Computed values

Ti$_2$Nb$_2$MoNi (P4mm, no. 99) (+1.5% equibiaxial strain in (110)) was studied in r2SCAN, where its strain normal to the (110) plane equals -2.018 %.

Within PBEsol, EuAg2Si2 (I4/mmm) (+0.8% biaxial strain in the (110) plane) is found to have a strain normal to the (110) plane of -0.709 %.

Pb$_2$Mg$_2$SSe$_3$ (P4mm, no. 99) (-1.5% equibiaxial strain in (110)) was studied in HSE06, where its strain normal to the (110) plane equals 0.477 %.

Ti$_2$Zr$_2$O (P4/mmm, no. 123) (-0.8% equibiaxial strain in (110)) was studied in r2SCAN, where its strain normal to the (110) plane equals 0.666 %.

Ti$_8$CoPd$_3$ (P4/mmm, no. 123) (+1% equibiaxial strain in (110)) was studied in PBEsol, where its strain normal to the (110) plane equals -0.926 %.

rutile RuO$_2$ (+1% equibiaxial strain in (110)) was studied in r2SCAN, where its strain normal to the (110) plane equals -0.484 %.

Within PBEsol, Ti3Cu (Pm-3m) (-1% biaxial strain in the (110) plane) (remark: doubtful) is found to have a strain normal to the (110) plane of 1.451 %.

TaNb2Si2 (P4/mbm) (+1.6% biaxial strain in the (110) plane) was studied in r2SCAN, where its strain normal to the (110) plane equals -1.035 %.

Within r2SCAN, TaNbSn$_4$ (I422, no. 97) (+1.5% equibiaxial strain in (110)) is found to have a strain normal to the (110) plane of -0.843 %.

NpRh$_2$Ge$_2$ (I4/mmm, no. 139) (+1.5% equibiaxial strain in (110)) was studied in PBEsol, where its strain normal to the (110) plane equals -0.812 %.

RhIn$_3$ (P4$_2$/mnm, no. 136) (+1.5% equibiaxial strain in (110)) was studied in r2SCAN, where its strain normal to the (110) plane equals -1.020 %.

RuIn3 (P42/mnm) (+0.75% biaxial strain in the (110) plane) was studied in HSE06, where its strain normal to the (110) plane equals -0.472 %.

Within HSE06, chalcopyrite AgGaS2 (I-42d) (+0.8% biaxial strain in the (110) plane) is found to have a strain normal to the (110) plane of -0.689 %.

Within r2SCAN, CrFePt6 (#123) ((110) in-plane biaxial strain of +0.8%) is found to have a strain normal to the (110) plane of -0.964 %.

CrRhPd6 (#123) ((110) in-plane biaxial strain of -2%) was studied in r2SCAN (remark: doubtful), where its strain normal to the (110) plane equals 2.744 %.

Within r2SCAN, HfZr$_4$N$_5$ (I4/mmm, no. 139) (+0.75% equibiaxial strain in (110)) is found to have a strain normal to the (110) plane of -0.308 %.